amorphous In-Zn oxide (In:Zn = 1:5), Zn atom (bonded to 4 O; 3.13 Å from the defect) at interstitial H (charge -1; as H on metal; nearest metals Zn at 1.7 Å, Zn at 1.9 Å, Zn at 2.3 Å, Zn at 2.6 Å and Zn at 3.1 Å)
functional: r²SCAN
remark: not checked against measurements; a learned potential made the glass; usually not the lowest form at this charge; without the cell's charged background, about 0.2 eV higher per unit of positive charge; with the core hole its sign may differ
initial-state contribution to the Zn 1s binding energy shift from the average over Zn atoms in the defect-free film: 0.23 eV
change in the atom's initial-state Zn 1s binding energy on introducing the defect: 0.08 eV

clean NiAl(110), C atom (bonded to 2 H, N and C; one of 2 alike) of intact adsorbed HNEt2, surface coverage 1.08 nm⁻²
functional: r2SCAN on r2SCAN+rVV10 geometries
Q_Bader of C (ground state): 0.29 e

intrinsic (111) stacking fault in a random A1-type Ir0.5Pt0.5 solid solution, segregation not included
functional: r²SCAN
remark: this method missed its lab check
fault energy: 381 mJ/m²

hydroxylated α-cristobalite SiO2(101) (single silanols, 4.9 OH/nm²), band of the torsion of OH bonded to Si (the higher in wavenumber of 2 such; one mode per cell) at the reacting site after the step O-H* + SiPh(OMe)3 → O-SiPh(OMe)2* + MeOH, A_cell = 1.6 nm²
functional: GGA-PBEsol
remark: not checked against measurements; the product may have lower forms
I_IR per cell (E ⊥ surface): 2.1 km/mol

diamond cubic Si, Al_Si-Au_Si associate, total magnetic moment 2 μB for q = 0 and 1 μB for q = -1
functional: r²SCAN
remark: the spin is unsure; a lower electronic state was found; from an extrapolated curve; such barriers missed their lab check, and real ones can be far lower
classical electron capture barrier at charge 0 from the configuration coordinate diagram: 0.46 eV
classical hole capture barrier at charge -1 from the configuration coordinate diagram: 0.25 eV

zincblende BN, at 300 K within the relaxation time approximation
functional: HSE06 (partly with r2SCAN force constants) + Boltzmann transport (3- and 4-phonon and isotope scattering)
phonon mean free path at 10% cumulative thermal conductivity: 78 nm
phonon mean free path at 50% cumulative thermal conductivity: 330 nm
phonon mean free path at 90% cumulative thermal conductivity: 5600 nm

interstitial H near the a-HfO2/a-Al2O3 interface, amorphous Al2O3 layer, 1.4 Å away from interface 2, bonded to 1 oxygen when the charge is +1 and to 2 hafnium when it is -1
functional: r²SCAN
remark: one site in one model; the H stays a proton, with its electrons on the stack's own atoms; not converged with the cell's size; its depth differs with its charge; the same calculation in HSE06 missed its lab check
Hubbard U of the defect level, U_eff, with q = 0 as the middle charge state: -2.68 eV

ZB GaN containing 2.08% lithium and 4.17% zirconium (cation basis), stress-free, Ga45Zr2LiN48 SQS supercell, one configuration
functional: GGA-PBEsol
remark: not checked against measurements
lattice parameter a: 4.520 angstrom

amorphous indium-gallium oxide (1:2 In:Ga), random atom, defects: none
functional: r2SCAN ΔSCF
remark: not checked against measurements; a learned potential made the glass
site-averaged oxygen 1s core-electron binding energy shift (ΔCEBE) for the 5 sites bonded to 2 indium and 1 gallium atoms, relative to the oxygen mean in the defect-free film: -0.16 eV
site-averaged oxygen 1s core-electron binding energy shift (ΔCEBE) for the 4 sites bonded to 2 indium and 2 gallium atoms, relative to the oxygen mean in the defect-free film: -0.12 eV
site-averaged oxygen 1s core-electron binding energy shift (ΔCEBE) for the 3 sites bonded to 1 indium and 2 gallium atoms, relative to the oxygen mean in the defect-free film: -0.08 eV

amorphous gallium-zinc oxide (1:5 Ga:Zn), Zn atom (bonded to 4 O; 2.93 Å from the defect) at interstitial H (charge +1; as a hydroxyl; nearest metals Zn at 2.3 Å, Zn at 2.4 Å, Zn at 2.5 Å, Zn at 2.7 Å and Zn at 2.7 Å)
functional: LAK on r2SCAN geometries
remark: such values missed their lab check; a learned potential made the glass; includes a lasting rearrangement of the glass
QCC C_Q for Zn-67: 20.3 MHz

ZnCl2 on amorphous InGaZnO4 with 6.9 OH/nm², adsorbed without dissociation, 0.86/nm²
functional: ωB97M-V//r2SCAN+rVV10
remark: not checked against measurements; one small patch, and a learned potential made the glass; the surface is metastable, as it has a lower form; a bond of the surface opens
binding energy to the surface (negative if bound): -2.13 eV

IrSi [Pnma], stoichiometric crystal
functional: PBEsol + transition-state theory with r2SCAN vibrations
remark: the same calculation in r2SCAN missed its lab check on diffusion in compounds; the perfect crystal would probably distort at 0 K; a lower path may exist; the crystal distorts easily, so it may depend on the cell; may not be converged with the cell's size
E_a of Ir net-transport diffusivity (not tracer) at 300 °C, ∥ c: 4.04 eV
log₁₀(D_c / cm² s⁻¹) for net Ir transport at 100 °C (non-tracer): -56.9
log₁₀(D_c / cm² s⁻¹) for net Ir transport at 300 °C (non-tracer): -37.8
log₁₀(D_c / cm² s⁻¹) for net Ir transport at 400 °C (non-tracer): -32.5

B-substituted SiGe (F-43m, 3.7% B occupancy on the Si site, 8.7×10²⁰ cm⁻³), ordered alloy, periodically repeated neutral dopants, lattice constants fixed at the undoped r2SCAN values, no SOC
functional: LAK on r2SCAN geometries
remark: not checked against measurements
number of mobile holes per impurity atom: 1

InAs (F-43m) with Si on 3.7% of the As sites (6.6×10²⁰ cm⁻³), periodic array of neutral dopants, at the undoped r2SCAN+rVV10 lattice, no spin-orbit coupling
functional: LAK on r2SCAN geometries
remark: the same calculation in HSE06 missed its lab check
calculated carrier-induced bandgap shift at matched hole density (undoped host, uniform neutralising background): 0.005 eV
blue shift of the absorption edge of the undoped host at the same hole concentration in jellium: 0.387 eV
optical effective mass for the same hole doping modelled by a uniform neutralising background instead of dopants: 0.497 m0
unscreened plasma energy of the undoped host at the same hole concentration with a jellium background: 1.35 eV

ZrO2 [Pca21], Si on Zr's site, in the growth that favours it most, with chemical potentials relative to the elements of -7.16 eV for Si and -8.99 eV for Zr
functional: r2SCAN with HSE06 band edges
remark: not checked against measurements
E_form at the VBM (q = 0): 2.77 eV
E_form at the VBM (q = -1): 7.56 eV
E_form at the VBM (q = -2): 12.50 eV
formation energy for E_F in the middle of the band gap: 2.77 eV

the Si adatom on Pd-terminated Fe2P-type Pd2Si(10-11), ideal cut, lowest-energy termination
functional: GGA-PBEsol
remark: not checked against measurements; the crystal distorts easily, so it may depend on the cell
300 °C effective formation energy referred to the bulk crystal at stoichiometry: 0.90 eV

gaseous InMe(OEt), name: ethoxo(methyl)indium
functional: binary-encounter-Bethe (BEB) theory on Hartree-Fock orbitals with an ωB97M-V threshold
remark: not checked against measurements
k_iz (Maxwellian, T_e = 2 eV): 5.6e-16 m³/s
k_iz (Maxwellian, T_e = 3 eV): 3.5e-15 m³/s
k_iz (Maxwellian, T_e = 5 eV): 2e-14 m³/s
k_iz (Maxwellian, T_e = 10 eV): 9.6e-14 m³/s

pseudomorphic Cu film on fcc Co(111)
functional: r2SCAN+rVV10
epitaxial strain vs. relaxed fcc (111) of the film material (tension > 0): -1.6 %

amorphous Al2O3 with 7.2 OH per nm², reaction MoCl5 → MoCl4* + Cl* at a full inhibitor layer of CF3C2H4SH (bound by CF3C2H4SH + OH* → C3H4SF3* + H2O; 2.7 per nm²), 1.11 nm² cell
functional: HSE06-D3(BJ)//r2SCAN+rVV10
remark: not checked against measurements; from a constrained structure, not a true saddle; one patch of a glass that a learned potential made; the slab has a lower form
apparent activation energy relative to the separated reactants: -0.41 eV
activation barrier from the adsorbed state: 1.54 eV
E_TS(inhibited) − E_TS(uninhibited), each at its best site: 1.55 eV

diffusion of the Al self-interstitial along the coincidence interface of Al3Sc(111) with Si-terminated 3C-SiC(111), matched at 4:13 surface cells, rotated by 13.9°, SiC strained by 4.1% and 4.1%
functional: GGA-PBEsol
remark: the same calculation in r2SCAN missed its lab check; an idealized interface; metastable, as the host can rebuild around the defect
segregation energy of the defect from the Al3Sc lattice interior (negative = trapped at the boundary): -1.22 eV

Si(OH)3-OGe(OH)3 in an aqueous medium, before the bond indicated by the dash is attacked
functional: ωB97M-V/SMD//B3LYP-D4
Si(central)–O(leaving) Wiberg index: 0.73
IAO-derived charge of the silicon center: 1.96 e
IAO partial charge of the leaving oxygen atom: -0.99 e
highest occupied MO energy: -11.468 eV
E_LUMO (possibly a diffuse state): 0.370 eV

antimony atom replacing indium in a free-standing InSe monolayer
functional: rev-vdW-DF2
remark: its spin or shape changed in this method; such values missed their lab check
donor level (+/0) above E_v: 0.43 eV
donor ionization energy (+/0): 1.04 eV
defect level ε(+1/0) with respect to the vacuum level: -5.73 eV

uncovered (110) face of molybdenum, C atom (in CO; bonded to O, and to 3 Mo of the surface) of reacted tricarbonyl(2,3-dimethylbutadiene)ruthenium (split into C8H10O2Ru (on Mo) and CO (on Mo)), surface coverage 0.89 nm⁻²
functional: r2SCAN+rVV10
remark: other products may be lower
d(C–O): 1.23 angstrom
length of the shortest bond from carbon to surface molybdenum: 1.98 angstrom
longest adsorbate–surface C–Mo bond: 2.43 angstrom
vertical position with respect to the top non-H surface atom prior to adsorption: 1.5 angstrom

bare W(110), one impact of a neutral 15 eV Ar atom, incident along the normal, on a line that passes 0.87 Å from W at the top and 0.84 Å from W 2.1 Å below the top, slab at 0 K, depths below the host's highest atom, negative above it
functional: r2SCAN molecular dynamics
remark: one trajectory, not a mean
projectile depth d(t = 1.3 fs): -4.19 angstrom
projectile depth d(t = 8.9 fs): -3.54 angstrom
projectile depth d(t = 16.6 fs): -2.89 angstrom
projectile depth d(t = 24.4 fs): -2.24 angstrom
projectile depth d(t = 32.9 fs): -1.61 angstrom
projectile depth d(t = 37 fs): -1.41 angstrom

product complex of the gas-phase ligand exchange TiBr4 + Al(N(CH3)2)3 → Ti(N(CH3)2)Br3 + Al(N(CH3)2)2Br, multiplicity = 1
functional: ωB97X-D3(BJ)
Al–Br distance (bond formed in the reaction): 2.29 angstrom
Mayer bond order of the new Al–Br bond made by the reaction: 1.11

the reaction 10/3 Al3Ti(s) + TiCl4(g) → 13/3 TiAl2(s) + 2/3 [AlCl3]2(g)
functional: RPBE//rev-vdW-DF2
remark: this method missed its lab check, putting depositions too far uphill
reaction energy from total electronic energies: -0.10 eV
ΔG at 200 °C with each gas at 1 bar: 0.18 eV
ΔG at 300 °C with each gas at 1 bar: 0.24 eV
ΔG at 400 °C with each gas at 1 bar: 0.29 eV

dissociative electron ionization of gaseous GeH2(CO) to GeH2⁺ (as an ion–neutral complex), CO and 2 electrons
functional: ωB97M-V//ωB97X-D3(BJ)
remark: not checked against measurements
thermodynamic threshold energy at 0 K: 9.35 eV

amorphous TiO2 surface bearing 4.1 OH groups per nm², reaction O-H* + Si(nPr)(OMe)3 → O-Si(nPr)(OMe)2* + MeOH (Si(nPr)(OMe)3 = trimethoxy(propyl)silane), slab cell with a surface area of 1.46 nm²
functional: r2SCAN+rVV10
remark: this method missed its lab check on barriers; one patch of a glass that a learned potential made; the saddle covers only part of the step; the saddle may be that of another motion
activation barrier from the adsorbed state: 0.61 eV
apparent activation energy relative to the separated reactants: -0.78 eV

amorphous Si3N4 with 4.3×10¹⁴ cm⁻² NH2 and 4.3×10¹⁴ cm⁻² NH, reaction N-H* + Hf(NMe2)4 → N-Hf(NMe2)3* + HNMe2 (Hf(NMe2)4 = tetrakis(dimethylamido)hafnium) at a full inhibitor layer of trichloro(propyl)silane (bound by Si(nPr)Cl3 + H* → SiC3H7Cl2* + HCl; 2.6 per nm²), less one molecule per cell,, 1.16 nm² supercell, gas pressure 10 Pa
functional: transition-state theory on optB88-vdW//r2SCAN+rVV10
remark: not checked against measurements; its edge-sharing tetrahedra may be unusually reactive; one patch of a glass that a learned potential made; the slab has a lower form; with estimated vibrations
log10 of the net rate per site in s⁻¹ at 150 °C, ignoring competing reactions: -11.8
log10 of the net rate per site in s⁻¹ at 250 °C, ignoring competing reactions: -10.9
log10 of the net rate per site in s⁻¹ at 350 °C, ignoring competing reactions: -10.2

the reaction CH2NHC* → CH2NC* + H* on Ni-terminated δ-Ni2Si(100) (axes b < a < c)
functional: harmonic transition-state theory on r2SCAN+rVV10//rev-vdW-DF2
remark: the same calculation in rev-vdW-DF2 missed its lab check on barriers
lg(k_fwd/s⁻¹) at 200 °C: 3.9
lg(k_fwd/s⁻¹) at 300 °C: 5.6
lg(k_fwd/s⁻¹) at 400 °C: 6.8
log₁₀(k_−1/s⁻¹), reverse step, per site with θ = 1 for each reacting adsorbate, T = 300 °C: 1.2

interstitial H in amorphous In-Ga-Zn oxide (In:Ga:Zn = 1:1:2), charge -1, with H bonded to Ga at 1.58 Å, Zn at 2.09 Å, and 2.68 Å from the nearest O
functional: r²SCAN
remark: a learned potential made the glass; this method's wavenumbers just missed their lab check
maximum harmonic vibrational wavenumber of H: 1760 cm⁻¹
q_Bader(H): -0.42 e

2H-WS2 (space group P63/mmc) doped with 2.3×10²¹ cm⁻³ bromine occupying 6.25% of the sulfur sites, layered bulk, periodic dopants (q = 0), undoped r2SCAN+rVV10 cell, w/o SOC
functional: r2SCAN on r2SCAN+rVV10 geometries
remark: the same calculation in HSE06 missed its lab check; the sampled k-points may miss some valleys
electron optical effective mass (undoped host, same electron concentration, jellium background): 0.640 m0
unscreened plasma energy ħω_p of the undoped host at the same electron density in jellium: 2.23 eV